First-principles data

Cu2Zr2GeSiSb2 [P-4m2], neutral antisite Cu on the Si sublattice (Cu_Si), 32-atom supercell by HSE06 -> density of electronic states g(E) within roughly 0.4 eV on either side of the Fermi level 0.209 states/eV per atom
CuCaBN [P4/nmm] by PBEsol -> density of electronic states g(E) within roughly 0.4 eV on either side of the Fermi level 0.259 states/eV per atom
Sc4AsS2 [P21/m] by HSE12 -> density of electronic states g(E) within roughly 0.4 eV on either side of the Fermi level 0.376 states/eV per atom
PtMoHf2 [P4/mmm] by N12 -> density of electronic states g(E) within roughly 0.4 eV on either side of the Fermi level 0.679 states/eV per atom